crystal, symmetry, functional, remark, result, measured
4H-CdI2, P63mc, rVV10, -, polycrystalline shear modulus in the Voigt-Reuss-Hill approximation 8.87 GPa; E_VRH 23.24 GPa; energy difference ΔE with respect to the R-3m phase 0.01 meV per atom, "CdI2 (CdI2 type, P-3m1): shear modulus 8.51 GPa (298 K, Hill average from single-crystal constants, Brillouin scattering)"
Cd8S4Se3Te, P3m1, MACE-MPA-0 (machine-learned potential), -, polycrystalline shear modulus in the Voigt-Reuss-Hill approximation 13.51 GPa; E_VRH 36.69 GPa; c11 61.32 GPa; c12 36.78 GPa; c13 29.16 GPa; c33 73.00 GPa, -
HgMg2Te3, P3m1, PET-OMat-S (machine-learned potential), -, polycrystalline shear modulus in the Voigt-Reuss-Hill approximation 11.43 GPa; E_VRH 30.85 GPa; c11 54.36 GPa; c12 27.24 GPa; c13 22.57 GPa; c33 53.43 GPa, -
In3P2Sb, Imm2, PBE+D3(BJ), doubtful, polycrystalline shear modulus in the Voigt-Reuss-Hill approximation 26.54 GPa; E_VRH 68.59 GPa; ν_VRH 0.292; calculated Vickers hardness (empirical relation) 4.007 GPa; longitudinal sound velocity v_l (polycrystalline) 4.216 km/s; polycrystalline transverse sound velocity 2.284 km/s, -
In3PAs2, Imm2, LDA, -, polycrystalline shear modulus in the Voigt-Reuss-Hill approximation 29.78 GPa; E_VRH 77.16 GPa; ν_VRH 0.296; calculated Vickers hardness (empirical relation) 4.496 GPa; longitudinal sound velocity v_l (polycrystalline) 4.342 km/s; polycrystalline transverse sound velocity 2.338 km/s, -
AlNO4, P3221, SevenNet-l3i5 (machine-learned potential), -, polycrystalline shear modulus in the Voigt-Reuss-Hill approximation 37.01 GPa; E_VRH 94.87 GPa; c11 102.1 GPa; c12 47.86 GPa; c13 51.42 GPa; c33 161.4 GPa, -
LaLuO3, P3m1, PBEsol, -, polycrystalline shear modulus in the Voigt-Reuss-Hill approximation 30.28 GPa; E_VRH 84.61 GPa; c11 225.1 GPa; c12 157.6 GPa; c13 90.86 GPa; c33 158.7 GPa, -
K2LaLuS4, C2/m, MACE-MPA-0 (machine-learned potential), -, polycrystalline shear modulus in the Voigt-Reuss-Hill approximation 24.72 GPa; E_VRH 61.23 GPa; ν_VRH 0.238; longitudinal sound velocity v_l (polycrystalline) 4.259 km/s; polycrystalline transverse sound velocity 2.497 km/s; Debye characteristic temperature from elastic data 273.9 K, -
GaAlAsSb, P3m1, PBE, -, polycrystalline shear modulus in the Voigt-Reuss-Hill approximation 31.07 GPa; E_VRH 77.60 GPa; c11 94.50 GPa; c12 33.37 GPa; c13 23.09 GPa; c33 116.1 GPa, -
ordered Hf0.5Zr0.5S2, I-4m2, PBEsol, -, polycrystalline shear modulus in the Voigt-Reuss-Hill approximation 28.07 GPa; E_VRH 72.52 GPa; c11 226.6 GPa; c12 35.44 GPa; c13 23.16 GPa, -
Cu2InScO4, P-3m1, PBE, -, polycrystalline shear modulus in the Voigt-Reuss-Hill approximation 41.42 GPa; E_VRH 112.2 GPa; c11 182.5 GPa; c12 67.53 GPa; c13 94.74 GPa, -
InBSb2, R3m, PET-OMAD-S (machine-learned potential), -, polycrystalline shear modulus in the Voigt-Reuss-Hill approximation 22.60 GPa; E_VRH 59.74 GPa; c11 71.88 GPa; c12 33.01 GPa; c13 48.39 GPa; c33 131.4 GPa, -
GaAlP2, P-4m2, PET-OMAD-S+D3(BJ) (machine-learned potential), -, polycrystalline shear modulus in the Voigt-Reuss-Hill approximation 43.58 GPa; E_VRH 111.8 GPa; c11 154.1 GPa; c12 36.96 GPa; c13 66.67 GPa; c33 124.4 GPa, -
InGaNAs, P3m1, MACE-MPA-0 (machine-learned potential), -, polycrystalline shear modulus in the Voigt-Reuss-Hill approximation 29.81 GPa; E_VRH 78.66 GPa; c11 123.3 GPa; c12 57.94 GPa; c13 44.48 GPa; c33 114.2 GPa, -
half-Heusler LiZnP, -, rSCAN, -, polycrystalline shear modulus in the Voigt-Reuss-Hill approximation 57.50 GPa; E_VRH 135.8 GPa; c11 140.1 GPa; c12 36.19 GPa; c44 61.55 GPa, -
MnFeNi2, Pmmm, PET-OMat-S (machine-learned potential), -, polycrystalline shear modulus in the Voigt-Reuss-Hill approximation 59.55 GPa; E_VRH 154.6 GPa; ν_VRH 0.298; longitudinal sound velocity v_l (polycrystalline) 5.056 km/s; polycrystalline transverse sound velocity 2.714 km/s; Debye characteristic temperature from elastic data 397.2 K, -